Calculated properties

r2SCAN gives orthorhombic Ga2Lu (Imma) a magnetic moment per atom of 0.00 μB/atom. PBEsol predicts that Heusler InPd2Lu has a magnetic moment per atom of 0.00 μB/atom. r2SCAN gives rhombohedral Ta2HgS4 (R-3m) (remark: the magnetic order is undecided) a magnetic moment per atom of 0.14 μB/atom. r2SCAN+rVV10 gives Mo3Be (Pm-3n) a magnetic moment per atom of 0.00 μB/atom. PBE gives tetragonal InAuCa2 (P4/mmm) a magnetic moment per atom of 0.00 μB/atom. r2SCAN+rVV10 predicts that trigonal TiPt2S6 (P-3m1) has a magnetic moment per atom of 0.00 μB/atom. BEEF-vdW gives SrTeO3 (P1) a magnetic moment per atom of 0.00 μB/atom. r2SCAN predicts that Be4SiC3 (R-3m) has a magnetic moment per atom of 0.00 μB/atom.